Calculated properties

We ran r²SCAN on Ce₃CuS₆ [Cmc2₁] and found that its electron DOS effective mass is 20 mₑ, its conduction-band effective DOS at room temperature is 2.2e+21 per cm³, its gap to the next-higher conduction band in the same spin channel is 0.08 eV, its hole density-of-states effective mass is 26 mₑ, its VB effective density of states at room temperature is 3.4e+21 per cm³ and its ΔE to next VB (same spin) is 0.34 eV.

We ran r²SCAN on Ca₂SeS [P4/mmm] and found that its electron eff. mass (ab plane) is 0.41 mₑ and its electron effective mass along c is 0.45 mₑ.